{"formula": "bare Ti(0001) slab", "case": "surface Ti atom (bonded to 9 Ti, and to S of the adsorbate; 0.1 Å below the adsorbate-free surface's top heavy atom) beside reacted EtSH (split into C2H5S (on Ti) and H (on Ti)), surface coverage 0.84 nm⁻²", "xc": "PBEsol ΔSCF on r²SCAN+rVV10 geometries", "remark": "its lab check passed, but had no case like this; other products may be lower", "core-level Ti 2p3/2 binding energy (from the Fermi level, calibrated to one measured line) [eV]": 453.53, "core-level Ti 2p3/2 binding-energy shift (relative to the substrate's own line) [eV]": -0.21}
{"formula": "bare Ir(111) slab", "case": "Ti atom (in C4H12N2Ti; bonded to 2 N, and to 3 Ir of the surface) of the adsorbed product of the step Ti(NMe2)3* → Ti(NMe2)2* + NMe2* (earlier: Ti(NMe2)4 dissociates at its bond to NMe2), surface coverage 0.98 nm⁻²", "xc": "PBEsol ΔSCF on r²SCAN+rVV10 geometries", "remark": "its lab check passed, but had no case like this; its calibration, in a metal, may not carry over; the product may have lower forms; less sure for a transition metal in a compound", "core-level Ti 2p3/2 binding energy (from the Fermi level, calibrated to one measured line) [eV]": 454.51}
{"formula": "clean rutile TiO₂(110) surface", "case": "surface Ti atom (bonded to 5 O, and to F of the adsorbate; 1.2 Å below the adsorbate-free surface's top heavy atom; one of 2 alike) beside reacted MoF6 (split into F4MoO (with O from the slab, on O and Ti) and 2 × F (on Ti)), surface coverage 0.87 nm⁻²", "xc": "HSE06 ΔSCF on r²SCAN+rVV10 geometries", "remark": "its lab check passed, but had no case like this; its calibration, in a metal, may not carry over; other products may be lower; less sure for a transition metal in a compound", "core-level Ti 2p3/2 binding energy (from the vacuum level of the adsorbate-free surface, calibrated to one measured line) [eV]": 464.00}
{"formula": "pristine GaAs(110)", "case": "Ti atom (in C6H18N3Ti; bonded to 3 N, and to As of the surface) of the adsorbed product of the step Ti(NMe2)4 → Ti(NMe2)3* + NMe2*, surface coverage 0.74 nm⁻²", "xc": "HSE06 ΔSCF on r²SCAN+rVV10 geometries", "remark": "its lab check passed, but had no case like this; its calibration, in a metal, may not carry over; the product may have lower forms; less sure, as electrons probably drifted into a level that the hole pulls down; less sure for a transition metal in a compound", "core-level Ti 2p3/2 binding energy (from the vacuum level of the adsorbate-free surface, calibrated to one measured line) [eV]": 460.74}
{"formula": "pristine TiN(100)", "case": "surface Ti atom (bonded to 5 N, and to N of the adsorbate; level with the adsorbate-free surface's top heavy atom; one of 3 alike) beside the adsorbed product of the step Ta(NtBu)(NEt2)3 → Ta(NtBu)(NEt2)2* + NEt2*, surface coverage 0.86 nm⁻²", "xc": "RPBE ΔSCF on r²SCAN+rVV10 geometries", "remark": "its lab check passed, but had no case like this; its calibration, in a metal, may not carry over; the product may have lower forms", "core-level Ti 2p3/2 binding energy (from the Fermi level, calibrated to one measured line) [eV]": 454.88}
{"formula": "hydroxylated rutile SnO₂(110), 4.7 OH_t and 4.7 OH_b per nm²", "case": "Ti atom (in Cl3Ti; bonded to 3 Cl, and to 2 O of the surface) of the adsorbed product of the step O-H* + TiCl4 → O-TiCl3* + HCl, surface coverage 0.78 nm⁻²", "xc": "HSE06 ΔSCF on r²SCAN+rVV10 geometries", "remark": "its lab check passed, but had no case like this; its calibration, in a metal, may not carry over; the product may have lower forms; less sure for a transition metal in a compound", "core-level Ti 2p3/2 binding energy (from the vacuum level of the adsorbate-free surface, calibrated to one measured line) [eV]": 462.89}
{"formula": "monoclinic ZrO2(010) between TiN(001) electrodes with 5.5 more O per nm²", "case": "Ti atom (bonded to 3 O at 1.91 to 2.14 Å and 4 N at 2.07 to 2.58 Å; bonded to the added O; 0.4 Å outside the electrode's outer plane) at O on N's site (in the electrode's outer plane) in a stack", "xc": "LAK ΔSCF on r²SCAN geometries", "remark": "atoms' shifts narrowly missed their lab check; one small model of the interface", "core-level Ti 2p3/2 binding energy (from the Fermi level, calibrated to one measured line) [eV]": 456.41, "core-level Ti 2p binding-energy shift (relative to the mean line inside the electrode without the defect) [eV]": 1.50}
{"formula": "orthorhombic Hf0.5Zr0.5O2 between TiN(111) electrodes", "case": "Ti atom (bonded to 3 N at 2.04 to 2.10 Å and 2 O at 2.12 to 2.19 Å; 3.8 Å from the defect's centre; in the electrode's outer plane that the polarization points towards) at Cl on O's site (1.6 Å into the orthorhombic Hf0.5Zr0.5O2 from the electrode's outer plane that the polarization points towards) in a stack", "xc": "LAK ΔSCF on r²SCAN geometries", "remark": "atoms' shifts narrowly missed their lab check; one small model of the interface; includes a wider rearrangement of the stack; atoms move off their sites; the stack's own moments are left out", "core-level Ti 2p3/2 binding energy (from the Fermi level, calibrated to one measured line) [eV]": 454.71, "core-level Ti 2p binding-energy shift (relative to the mean line inside the electrode without the defect) [eV]": -0.27}
{"formula": "amorphous HfO₂ sandwiched between TiN(001) electrodes", "case": "Ti atom (bonded to 5 N at 2.00 to 2.16 Å and 1 F at 2.17 Å; bonded to the added F; in the electrode's outer plane) at F on O's site (2.0 Å into the amorphous HfO2 from the electrode's outer plane) in a stack", "xc": "r²SCAN ΔSCF", "remark": "atoms' shifts narrowly missed their lab check; one small model of the interface; the stack has a lower, rebuilt form", "core-level Ti 2p3/2 binding energy (from the Fermi level, calibrated to one measured line) [eV]": 455.11, "core-level Ti 2p binding-energy shift (relative to the mean line inside the electrode without the defect) [eV]": -0.07}
{"formula": "amorphous Al₂O₃ sandwiched between TiN(001) electrodes", "case": "Ti atom (bonded to 5 N at 2.03 to 2.14 Å and 1 O at 2.21 Å; bonded to the added O; 4.2 Å into the electrode from the electrode's outer plane) at O on N's site (4.2 Å into the electrode from the electrode's outer plane) in a stack", "xc": "r²SCAN ΔSCF", "remark": "atoms' shifts narrowly missed their lab check; one small model of the interface; the stack has a lower, rebuilt form", "core-level Ti 2p3/2 binding energy (from the Fermi level, calibrated to one measured line) [eV]": 455.08, "core-level Ti 2p binding-energy shift (relative to the mean line inside the electrode without the defect) [eV]": -0.09}
{"formula": "clean β-Si₃N₄(0001) slab", "case": "Ti atom (bonded to 4 O, and to N of the surface) of intact adsorbed Ti(OiPr)4, surface coverage 0.67 nm⁻²", "xc": "r²SCAN ΔSCF on r²SCAN+rVV10 geometries", "remark": "its lab check passed, but had no case like this; the surface is metastable, as it has a lower form; its calibration, in a metal, may not carry over; less sure, as electrons probably drifted into a level that the hole pulls down; less sure for a transition metal in a compound", "core-level Ti 2p3/2 binding energy (from the vacuum level of the adsorbate-free surface, calibrated to one measured line) [eV]": 463.05}
{"formula": "hydroxylated wurtzite ZnO(10-10), with 3.0 terminal OH, 3.0 bridging OH and 3.0 H2O per nm²", "case": "Ti atom (in C9H21O3Ti; bonded to 3 O, and to O of the surface) of the adsorbed product of the step O-H* + Ti(OiPr)4 → O-Ti(OiPr)3* + iPrOH, coverage 0.75 per nm²", "xc": "r²SCAN ΔSCF on r²SCAN+rVV10 geometries", "remark": "its lab check passed, but had no case like this; its calibration, in a metal, may not carry over; the product may have lower forms; less sure, as electrons probably drifted into a level that the hole pulls down; less sure for a transition metal in a compound", "core-level Ti 2p3/2 binding energy (from the vacuum level of the adsorbate-free surface, calibrated to one measured line) [eV]": 461.35}